DFT results

InGa3AlBP6 [P1] by r²SCAN -> density 3.905 g/cm³, mean distance to the nearest neighbour 2.222 Å, lattice constant a 5.402 Å, lattice constant b 6.535 Å, lattice constant c 7.600 Å, mean distance from Al to its 4 nearest neighbours 2.357 Å
Ca2Ti2O5S [No. 38] by PBE -> density 3.330 g/cm³, mean distance to the nearest neighbour 2.008 Å, lattice constant a 3.634 Å, lattice constant b 8.626 Å, lattice constant c 9.163 Å, mean distance from Ca to its 4 nearest neighbours 2.425 Å
Bi2Sb2STeSe4 [No. 6] by PBE+D3(BJ) -> density 6.791 g/cm³, mean distance to the nearest neighbour 2.830 Å, lattice constant a 7.112 Å, lattice constant b 4.096 Å, lattice constant c 9.849 Å, β of the conventional cell 104.3 °
Sc2O2Se [No. 139] by PBEsol -> density 4.630 g/cm³, mean distance to the nearest neighbour 2.267 Å, mean distance from Sc to its 4 nearest neighbours 2.058 Å